## Nb4Ni4Si7 [I4/mmm], (321) surface, no spin
r²SCAN results
vacuum work function: 4.38 eV

## RuSi<sub>4</sub>P<sub>4</sub> [P1, No. 1]
r²SCAN results
volume: 16.8 Å^3/atom

## NbTe<sub>5</sub> [Cmcm, No. 63]
r²SCAN+rVV10 results
total magnetic moment per atom: 0.00 μB per atom

## YHfN<sub>2</sub> [R-3m, No. 166]
r²SCAN results
r2SCAN resistivity of a square wire of width 8 nm at 300 K: 26.5 uOhm cm

## Bi<sub>2</sub>MoO<sub>6</sub> [Cmce, No. 64]
r²SCAN+rVV10 results
formation enthalpy: -1.75 eV atom⁻¹

## Cu2As [P4/nmm], (001) surface
r²SCAN results
surface formation energy: 0.70 J/m^2

## La<sub>3</sub>Ta<sub>2</sub>N<sub>6</sub> [I4/mmm, No. 139], (103) surface plane
r²SCAN results
surface formation energy: 1.49 J/m^2

## Fe<sub>3</sub>Ga<sub>4</sub>Si [P-1, No. 2], (010) surface plane
r²SCAN results
surface formation energy: 1.09 J/m^2

## Fe10AlB3 [Fm-3m]
r²SCAN results
remark: with most of the surface rearranged
crystal elongation from the Wulff construction: 1
ECS flatness: 1
weighted surface energy of the Wulff shape: 2.38 J/m^2
E<sub>f</sub> of a 5 nm nanoparticle: 0.073 eV atom⁻¹
sphericity (Wulff construction): 0.98

## Fe<sub>6</sub>CoSi [P4/mmm, No. 123], interstitial He
r²SCAN results
binding energy E<sub>b</sub> of one inserted He atom: -4.91 eV
volume occupied by a single inserted He atom: 9.9 Å³
M<sub>tot</sub>(host cell + one He atom) − M<sub>tot</sub>(host cell): 0.70 Bohr magnetons

## Hg<sub>7</sub>Cd<sub>24</sub>RuTe<sub>32</sub> [P-43m, No. 215]
r²SCAN+rVV10 results
maximum atomic magnetic moment μ<sub>max</sub>: 2.48 Bohr magnetons
magnetization: 0.00 T
lowest energy among non-FM spin configurations, referenced to FM: -7 meV per magnetic atom

## Al7Si16AsO48 [P1]
r²SCAN+rVV10 results
rigidity modulus: 40 GPa
Young's modulus E: 97 GPa

## HfTaB<sub>4</sub> [P6/mmm, No. 191], (10-12) surface plane
the study of adsorption in BEEF-vdW (on RPBE's structures) results
BEEF-vdW ensemble spread of the H* binding energy: 0.07 eV

## nickel aluminum oxide [Imma, No. 74]
HSE results
maximum atomic magnetic moment μ<sub>max</sub>: 1.69 Bohr magnetons
magnetization: 0.00 T
lowest energy among non-FM spin configurations, referenced to FM: -5 meV per magnetic atom

## ScCoGa<sub>4</sub> [Cmcm, No. 63]
r²SCAN results
total magnetic moment per atom: 0.00 μB per atom

## Bi<sub>2</sub>Sn<sub>2</sub>Te<sub>5</sub> [P-3m1, No. 164]
r²SCAN+rVV10 results
D<sub>calc</sub>: 7.11 g/cm^3
decomposition energy (negative if stable): 3 meV per atom
energy of cohesion: 3.00 eV atom⁻¹

## Ti<sub>2</sub>Nb<sub>2</sub>C<sub>3</sub> [C2/m, No. 12]
r²SCAN results
D<sub>calc</sub>: 6.25 g/cm^3
decomposition energy (negative if stable): 11 meV per atom
energy of cohesion: 7.25 eV atom⁻¹
DOS(E<sub>F</sub>): 0.32 per eV per atom

## Ag<sub>24</sub>NbSb<sub>7</sub>S<sub>32</sub> [Cm, No. 8]
r²SCANh results
D<sub>calc</sub>: 4.90 g/cm^3
decomposition energy (negative if stable): 1 meV per atom

## Y<sub>2</sub>Pd<sub>6</sub>Al [C2/m, No. 12]
r²SCAN+rVV10 results
D<sub>calc</sub>: 8.85 g/cm^3
decomposition energy (negative if stable): 62 meV per atom
energy of cohesion: 5.22 eV atom⁻¹
DOS(E<sub>F</sub>): 0.31 per eV per atom

## layered lithium trititanate
TASK results
calculated smallest vertical gap minus fundamental gap at the TASK level: 0.02 eV

## Ca<sub>2</sub>SeS [P-4m2, No. 115]
r²SCAN+rVV10 results
total magnetic moment per atom: 0.00 μB per atom

## MgCdTe<sub>2</sub> [I-42d, No. 122], (001) surface plane
r²SCAN+rVV10 results
surface formation energy: 0.54 J/m^2

## BaAg<sub>2</sub>F<sub>4</sub> [Pnma, No. 62]
HSE results
calculated E<sub>g</sub>: 3.19 eV

## Ba4Si2Te5Se3 [P1]
r²SCAN+rVV10 results
volume: 34.4 Å^3/atom

## CuAlTeSe [Cc, No. 9]
HSE06+D3 results
calculated E<sub>g</sub>: 2.41 eV

## Y2Si2O7 [P21/m], interstitial Co
the study of a defect (r²SCAN, against HSE06's band edges) results
mid-gap defect formation energy in the most favourable chemical-potential limit: 2.24 eV
midgap interstitial formation energy E<sub>form</sub> relative to the elemental phase: 2.24 eV

## Ni<sub>2</sub>PdP [Cmcm, No. 63], (130) surface plane, non-spin-polarized
r²SCAN results
vacuum work function: 4.97 eV

## Bi<sub>8</sub>OsSb<sub>3</sub>S<sub>16</sub>Br<sub>4</sub> [C2/m, No. 12]
r²SCAN+rVV10 results
D<sub>calc</sub>: 6.63 g/cm^3
decomposition energy (negative if stable): 63 meV per atom
energy of cohesion: 3.33 eV atom⁻¹

## GdAsTe [Pnma, No. 62]
r²SCAN+rVV10 results
formation enthalpy: -1.38 eV atom⁻¹

## η2-CuAl [C2/m], (10-1) surface
r²SCAN+rVV10 results
vacuum work function: 4.46 eV

## Cr2Ta2O11 [R-3m], scheme: MBD-FI, parts: layers
HSE06 without dispersion (on r²SCAN+U+rVV10's structures) results
E<sub>exf</sub> (HSE06, no dispersion): -5.8 meV/Å²

## MgZn<sub>4</sub>Te<sub>5</sub> [P3m1, No. 156]
r²SCAN+rVV10 results
volume: 29.2 Å^3/atom